DFT results

Formula, Space group, System, Method, Result
monoclinic LuOF, -, "temperature: 300, mass of: Lu, mass: 91.2", "Boltzmann equation in the hybrid HSE06, with Lu's mass set to 91.2", "average lattice thermal conductivity at room temperature from the Boltzmann transport equation (HSE06, mass of one element changed) 7.26 W/m·K; κ_L along the highest-κ_L direction with one element's mass modified (BTE, HSE06, 300 K) 8.95 W/m·K; lattice thermal conductivity along the least conductive direction at room temperature (BTE, HSE06, atomic mass of one element changed) 5.60 W/m·K; lattice thermal conductivity anisotropy ratio κ_max/κ_min at room temperature (BTE, HSE06, one element's mass changed) 1.60; average isotopically pure lattice thermal conductivity at room temperature (BTE, HSE06, atomic mass of one element changed) 7.27 W/m·K; mean frequency-normalised phonon broadening at room temperature from HSE06 Boltzmann transport with one element's atomic mass artificially changed 1.97 %"
Pb2Bi2Se4S, P-3m1, -, r²SCAN+rVV10, "phonon MFP at 50% of cumulative κ_L at room temperature from the Boltzmann transport equation with r2SCAN 22.5 nm; average lattice thermal conductivity κ_L at room temperature without isotope scattering (Boltzmann transport equation, r2SCAN) 1.29 W/m·K; four-phonon scattering rate of heat-carrying phonons normalized to their total rate at room temperature (Boltzmann equation, r2SCAN functional) 9.0 %; largest eigenvalue of κ_lat (r2SCAN, phonon BTE, T = 300 K) 1.61 W/m·K"
AgZn₂InTe₄, "I4̄, No. 82", -, r²SCAN, ΔE_f -0.5 eV per atom
Fe₂TiO₅, "Cmc2₁, No. 36", -, r²SCAN, maximum local magnetic moment 3.75 μB; magnetic polarization J 0.00 T; ferromagnetic stabilization energy relative to the lowest competing magnetic order -236 meV per magnetic atom
YAgSn, "P6₃mc, No. 186", -, r²SCAN, shear elastic modulus 46 GPa; Young's modulus E 115 GPa
Hf5TiC6, C2/m, -, r²SCAN, room-temperature resistivity 15 μΩ·cm
Pd₆Ag₃Ge, "P2₁/m, No. 11", (311̄) surface plane, r²SCAN, work function Φ 4.8 eV
SrIn₂As₂, "P6₃/mmc, No. 194", -, r²SCAN+rVV10, mean atomic volume 28 Å3/atom